Calculated properties

crystal & symmetry & system & method & result \\
\hline
ZrTiIr4Cu2 & P4/mmm, #123 & at p = 8 GPa & r²SCAN & lattice constant a 3.929 angstrom; lattice constant c 14.50 angstrom; ρ 15.36 g/cm^3; mean nearest-neighbour (NN) spacing 2.654 angstrom; minimum distance from Cu to its nearest neighbors 2.618 angstrom; maximum first-shell Cu–neighbour separation r_max 2.778 angstrom \\
ZrTaSn2S8 & P2/m, #10 & - & optB88-vdW & calculated band-gap energy 0.00 eV \\